* Sb2OSe2 (space group C2/m): r²SCAN+rVV10 elastic stiffness constant C$_{11}$ 49.0 GPa, elastic stiffness constant C$_{12}$ 8.3 GPa, elastic stiffness constant C$_{13}$ 9.0 GPa, elastic stiffness constant C$_{22}$ 113 GPa, elastic stiffness constant C$_{23}$ 23.8 GPa, elastic stiffness constant C$_{33}$ 54.9 GPa